Computed values

At the r2SCAN+rVV10 level, Bi<sub>2</sub>Ba<sub>5</sub>P (space group P-1) shows a near-Fermi-level density of states (DOS, window half-width ≈ 0.4 eV) of 0.567 states/eV per atom. At the r²SCAN level, a neutral missing Zn atom (site 2 of 2) in Zn<sub>2</sub>Hg<sub>3</sub>BeTe<sub>6</sub> (space group Cm) (36-atom simulation cell, with respect to the elemental phases) shows a defect formation energy of 2.06 eV. At the r²SCAN level, a substitutional Zr impurity at the La site in HfLa<sub>2</sub>O<sub>5</sub> (space group Cmcm) (1/8 substitution) shows a substitution energy E<sub>sub</sub> of 1.63 eV. At the MACE-MPA-0 (machine-learned potential) level, GaNi<sub>7</sub>P<sub>2</sub> (space group I4/mmm) shows an elastic stiffness c44 of 92.71 GPa, a ν<sub>H</sub> of 0.325, a v<sub>L</sub> (polycrystal) of 6.053 km/s, a transverse wave speed c<sub>T</sub> in a polycrystalline solid of 3.081 km/s and a θ<sub>D</sub>^el of 451.4 K. When undoped ZnS0.5Te0.5 (alloy) is measured, the band gap is 2.36 eV. At the LDA level, a neutral missing Zn atom (next to 3 S and 1 Te) in Zn<sub>2</sub>STe (space group R3m) (supercell size: 28 atoms) shows a calculated largest energy gap near the Fermi level of 1.087 eV and a calculated occupied-unoccupied gap of 0.000 eV. According to r2SCAN+rVV10, AgPdY<sub>2</sub> (space group Fm-3m) has a near-Fermi-level density of states (DOS, window half-width ≈ 0.4 eV) of 0.642 states/eV per atom. At the r²SCAN level, the (110) surface of Sc3Ru2Ga (space group P4/mmm) (9.1 Å film) shows a ⟨d<sub>NN</sub>⟩ of 2.725 Å, a geometric slab thickness excluding atomic radii of 7.022 Å and a shortest nearest-neighbor distance of 2.625 Å. According to HSEsol, the (001) SnRh<sub>8</sub> surface (space group I4/mmm) (film 3.8 angstroms in thickness) (remark: doubtful: the k-mesh, or the interpolation on it, may be too coarse) has a near-Fermi-level density of states (DOS, window half-width ≈ 0.2 eV) of 0.989 states/eV per atom.